Simulation summary

crystal	case	method	remark	result
bare monoclinic ZrO₂(001) substrate	ordered monolayer of the thiol C4H10S (R-SH → RS* + H*, R = butyl, H* on a surface anion), 2.48 molecules per nm², 2 per cell	rev-vdW-DF2	this kind of calculation missed its lab check	SAM thickness (uncoated surface's top atom to molecules' top atom, H atoms excluded) 4.2 Å
α-cristobalite SiO2(101) with 4.9 single silanols per nm²	C atom (in C5H5O3Ru; bonded to H, O and 2 C; one of 2 alike) of the adsorbed product of the step O-Ru(C5H5)* + O3 → O-Ru(C5H5O3)* (earlier: RuCp2 binds at O-H and loses Cp as CpH), coverage 0.61 per nm²	PBEsol ΔSCF on r2SCAN+rVV10 geometries	not checked against measurements; the product may have lower forms	core-level C 1s binding-energy shift (relative to C bonded to H, 2 C and Ru in gaseous RuCp2) 1.78 eV
the gas-phase protolysis SiH2I2 + H2O2 → SiH2IOOH + HI	-	ωB97X-D3(BJ)	-	R_Si–I (reacting bond in reactant 1) 2.41 Å; Si–I Mayer bond order in the first reactant (reacting bond) 1.18; Hirshfeld charge of Si in the first reactant 0.24 e; length of the hydrogen–oxygen bond that reacts in the second reactant 0.97 Å; second-reactant Mayer bond order for the H–O bond that undergoes reaction 0.98
polar orthorhombic HfO₂ (space group Pca2_1) with 6.25% of the cations replaced by Ca and 12.5% by Ta	stress-free, one quasi-random Hf26Ta4Ca2O64 cell, lowest unconstrained path found for polarization reversal in 32 formula units	r2SCAN+rVV10	-	VTS per cation 33.45 Å³; theoretical bandgap (at the transition state) 4.20 eV